Formula  Symmetry  Case  Theory  Remark  Result
Li2O  Fm-3m  -1.5% biaxial strain in the (110) plane  LDA  -  energy relative to the unstrained cell 2.422 meV/atom; mean in-plane stress, positive in tension -3.495 GPa
GaAlS2Se  Cm  -1.2% strain applied along the [010] axis  r2SCAN  -  energy relative to the unstrained cell 1.129 meV/atom; uniaxial stress, positive in tension -1.257 GPa
In4AlGaN6  Pm  +2% strain applied along the [100] axis  r2SCAN  -  energy relative to the unstrained cell 3.341 meV/atom; uniaxial stress, positive in tension 3.909 GPa
1T-PtS2  P-3m1  -1.5% biaxial strain in the (10-10) plane  GFN1-xTB (tight binding)  -  energy relative to the unstrained cell -62.29 meV/atom; mean in-plane stress, positive in tension 2.737 GPa
Bi2Sb2S3Te3  R-3m  applied [1-100]–[0001] shear of +2.25%  HSE06+D3(BJ)  -  energy relative to the unstrained cell 1.498 meV/atom; shear stress 0.792 GPa
NaAg2InCl6  R3  -3% biaxial strain in the (0001) plane  MACE-MPA-0 (machine-learned potential)  -  energy relative to the unstrained cell 5.972 meV/atom; mean in-plane stress, positive in tension -1.226 GPa
CdZn3Se2Te2  Pm  (010) in-plane biaxial strain of -3.6%, no out-of-plane cell relaxation  PBEsol  doubtful: two programs disagree under PBEsol  energy relative to the unstrained cell 29.01 meV/atom
Sn3S2Se4  Cm  +1.5% (001) biaxial strain  rVV10  -  energy relative to the unstrained cell 2.274 meV/atom; mean in-plane stress, positive in tension 0.907 GPa